We ran LDA on Ge2Ga2S5 (P-3m1) and found that its ΔH<sub>f</sub> is -0.56 eV per atom.
We ran GGA-PBEsol on monoclinic PtNi<sub>3</sub>Ge<sub>4</sub> (Pm) and found that its shortest center-to-vertex distance in the Ni coordination polyhedron is 2.300 Å and its longest Ni–X distance (X = first-shell neighbor) is 2.844 Å.